DFT results

Si(001)-2×1 with adsorbed H on all spectator sites, band of the antisymmetric deformation of CH3 bonded to Ge (2 modes per cell) at the reacting site after the step SiH3CH3(g) → SiH3* + CH3* (at neighbouring atoms of two dimers in one row (bare Ge and bare Ge)), computational cell 2.4 nm² in area by PBEsol (remark: not checked against measurements; the product may have lower forms; rough, from few k-points) => infrared intensity (per cell, summed over both in-plane directions) 3.5 km/mol
amorphous InGaZnO4 of low density (5.24 g/cm³), O atom (bonded to 1 In, 1 Ga and 2 Zn at 1.92 to 2.11 Å), defect-free, quenched sample 4 by HSE06 on r²SCAN geometries (remark: such values missed their lab check; a learned potential made the glass) => quadrupole coupling C_Q of ¹⁷O 1.56 MHz
monoclinic ZrO2 (#14), Al-on-Zr substitution (AlZr), charge +1, spin 1, about C1 symmetry, nucleus: Al with 6 O at 1.85 to 2.10 Å, part of the defect, 2.1 Å from the atom with the most spin by r²SCAN on HSE06 geometries (remark: a lower, rearranged state exists) => quadrupole coupling eQVzz/h of ²⁷Al 5.74 MHz, net spin on the atom (in its Voronoi cell) -0.010 electrons
bare W(110), (cyclopentadienyl)tris(dimethylamido)hafnium adsorbed on a full inhibitor layer of acetic acid (bound by AcOH → C2H3O2* + ½ H2; 7.4 per nm²), less one molecule per cell,, 1.48 nm² cell by r²SCAN+rVV10 (remark: not checked against measurements) => molecular adsorption energy (negative if bound) -0.51 eV
α-cristobalite SiO2(101) with 4.9 single silanols per nm², after replacing 3.7 OH per nm² by Cl, 1.63 nm² cell by r²SCAN+rVV10 => shift of the vacuum level from the unmodified surface (against the potential deep in the slab) 0.52 eV
amorphous mixed oxide of indium, gallium and zinc in the atomic proportions 1:1:4, O atom (of a hydroxyl; neighbours Zn at 1.96 Å (which has 4 O), Zn at 1.99 Å (5 O), In at 2.21 Å (4 O); H at 0.979 Å; 0.98 Å from the defect) at interstitial H (charge -1; as a hydroxyl; nearest metals Zn at 2.4 Å, Zn at 2.6 Å, Zn at 2.6 Å, Ga at 2.7 Å and In at 2.7 Å) by HSE06 ΔSCF on r²SCAN geometries (remark: a learned potential made the glass; the structure isn't a minimum in HSE06; it may ionize in a larger cell; metals trap two of the electrons, and in HSE06 such forms are almost never as stable as charge +1; without the cell's charged background, about 0.2 eV higher per unit of positive charge) => core-level O 1s binding-energy shift (relative to its element's mean in the defect-free film) 0.31 eV
calcium- and niobium-codoped wurtzite GaN, with 4.17% and 2.08% of cation sites occupied, respectively, zero stress, one Ga45Ca2NbN48 special quasirandom structure (SQS) by PBEsol (remark: the same calculation in r2SCAN+rVV10 missed its lab check) => optical permittivity perpendicular to c 6.04, optical permittivity along c 6.26
Cu(100) surface carrying 7.9 adsorbed hydrogen atoms per nm², with no termination before adsorption, periodic surface cell, 1.01 nm² in area by r²SCAN+rVV10 (remark: a rebuilt layer, which a real surface needn't reach; from a provisional projection) => mean ICOHP of the intact back bonds to Cu before the modification (surface Cu bonded to 2 H of the added atoms) -0.93 eV, mean ICOHP of the intact back bonds to Cu after the modification (surface Cu bonded to 2 H of the added atoms) -0.73 eV
In adatom on monolayer 1H-MoS2 (free-standing, one S vacancy in the upper face) under 4% biaxial tension by RPBE on r²SCAN+rVV10 geometries (remark: not checked against measurements; assumes that the spin changes freely) => barrier to pass through the sheet from where it lands (from above) 4.55 eV, barrier to pass through the sheet from where it lands (from below) 4.50 eV
polar orthorhombic HfO2 (#29), Si-on-Hf substitution (SiHf), charge +1, spin 1/2, about C1 symmetry, nucleus: O with 1 Si at 1.87 Å and 2 Hf at 2.10 to 2.23 Å, 2.23 Å from the atom with the most spin by r²SCAN on HSE06 geometries (remark: the electron may be partly the host's own) => quadrupole coupling eQVzz/h of ¹⁷O -3.25 MHz, net spin on the atom (in its Voronoi cell) 0.263 electrons
adsorbate-free Mo (110) facet, Cl atom (bonded to Hf, and to Mo of the surface; one of 3 alike) of intact adsorbed HfCl4, adsorption density 0.89 nm⁻² by PBEsol ΔSCF on r²SCAN+rVV10 geometries (remark: not checked against measurements) => core-level Cl 2p3/2 binding-energy shift (relative to Cl bonded to Hf in gaseous HfCl4, after adding the adsorbate-free surface's work function) -2.31 eV
aqueous conversion of [Ti(C2H5NO2)(OH)3(H2O)2]⁺ (distorted octahedral, singlet, ligand bound by 1 carboxyl O, protonated at amine N) to [TiO(C2H5NO2)(OH)(H2O)2]⁺ (square pyramidal, singlet, ligand bound by 1 carboxyl O, protonated at amine N), balanced by liquid water; ligand, in any protonation state: glycinate by PBE0-D3(BJ)/SMD//B3LYP-D4 with no outer waters (remark: not checked against measurements) => standard Gibbs energy change at 25 °C 5.5 kJ/mol
*CH3C → *CH2C + *H on t-WSi2(112) (tetragonal phase, Si-terminated) by harmonic transition-state theory on RPBE//rev-vdW-DF2 => log10 of the forward rate constant in s⁻¹ (200 °C) 0.4, log10 of the forward rate constant in s⁻¹ (300 °C) 2.6, log10 of the forward rate constant in s⁻¹ (400 °C) 4.2
amorphous Si3N4 slab terminated by F (4.3 per nm²) and NH (4.3 per nm²), reaction F* + MoCl5 → Cl* + MoFCl4, 1.16 nm² supercell, gas pressure 10 Pa by transition-state theory on r²SCAN+rVV10 (remark: this method missed its lab check on sticking probabilities; a lower path may exist; its edge-sharing tetrahedra may be unusually reactive; one patch of a glass that a learned potential made; the slab has a lower form; with estimated vibrations) => log10 of the prefactor of the reaction from the adsorbed state in s⁻¹ (250 °C) 13.0, log10 of the rate constant of the reaction from the adsorbed state in s⁻¹ (250 °C) -0.7
dissociation of adsorbed CH3CHCH into CH2CHCH* and H* on Al-terminated θ-CuAl2(001) by harmonic transition-state theory on rev-vdW-DF2 (remark: this method missed its lab check on barriers) => log10 of the forward rate constant in s⁻¹ (200 °C) 1.4, log10 of the forward rate constant in s⁻¹ (300 °C) 3.5, log10 of the forward rate constant in s⁻¹ (400 °C) 4.9, log10 of the backward rate constant in s⁻¹ (300 °C, per site at unit coverages) 7.2
the aqueous reaction HF + B(NH2)2(NHB(OH)2) → B(NH2)3 + BF(OH)2, undissociated molecules at 1 mol/L in pure water, no explicit solvent by PBE0-D3(BJ)/SMD//B3LYP-D4 (remark: ωB97M-V favors borates' fluorination far too much, to judge by measurements; the continuum hydrates HF too weakly) => Gibbs energy of reaction at 25 °C -48.5 kJ/mol
the reaction SiCl2F2* → SiCl2F* + F* on Si-terminated NbSi2(10-12) by RPBE//rev-vdW-DF2 (remark: the reactant is unbound in this method, so this means little) => activation barrier from the adsorbed reactant 1.07 eV
HfZrO4 (#7), Zr monovacancy (VZr), polar orthorhombic phase, Hf and Zr in alternate (001) planes, charge -3, spin 1/2, about C1 symmetry, nucleus: O with 2 Hf at 2.16 to 2.28 Å, 2 Zr at 2.17 to 2.28 Å and 1 O at 2.20 Å, 2.2 Å from the atom with the most spin by DD-PBE0 on HSE06 geometries (remark: this charge is never the stable one) => isotropic ¹⁷O hyperfine coupling a -50.9 MHz, axial ¹⁷O hyperfine coupling b (A∥ = a + 2b) -30.1 MHz, quadrupole coupling eQVzz/h of ¹⁷O -2.48 MHz, net spin on the atom (in its Voronoi cell) 0.177 electrons
gaseous HfF4(C2H4)⁺, doublet, in loosely held pieces, cation of: (ethylene)tetrafluorohafnium by ωB97X-D3(BJ) => zero-point energy 1.617 eV
extra Rh atom in organosilicate low-k glass (SiCOH) with one methyl group bonded to each Si, charge q = +1, EF − E_VBM = Eg/2, mean of the per-cell minimum-energy sites by HSE06 on r²SCAN geometries (remark: not checked against measurements; the glass is a bond-switching model) => solution energy (against a free Rh atom) -1.05 eV
the gas-phase dissociative electron attachment e⁻ + TaMeCl4 → TaMeCl3⁻ + Cl by ωB97M-V//ωB97X-D3(BJ) (remark: not checked against measurements; a ground state's spin is unsure) => thermochemical threshold energy at 0 K 2.29 eV
monolayer HfSe2 on monolayer GaSe (parallel, AbbA CaB stacking), site letters run upward, cations lowercase and anions uppercase, layers constrained to equal in-plane lattice constants by rev-vdW-DF2 with spin-orbit coupling (remark: not checked against measurements) => valence band maximum relative to the vacuum above (at Γ) -5.539 eV, share of the valence band maximum on layer 1 from the bottom 0.00 %, share of the valence band maximum on layer 2 from the bottom 100 %, conduction band minimum relative to the vacuum above (at M) -5.161 eV, share of the conduction band minimum on layer 1 from the bottom 1 %, share of the conduction band minimum on layer 2 from the bottom 99 %
the gas-phase dissociation B(OiPr)3 → B(OiPr)2 + OiPr by r²SCAN-D4//ωB97X-D3(BJ) (remark: not checked against measurements) => bond dissociation energy at 0 K 5.49 eV
the gas-phase dissociative ionization e⁻ + BH2(NHMe) → BH(NHMe)⁺ + H + 2 e⁻ by CCSD(T)//ωB97X-D3(BJ) (remark: not checked against measurements) => thermochemical threshold energy at 0 K 11.15 eV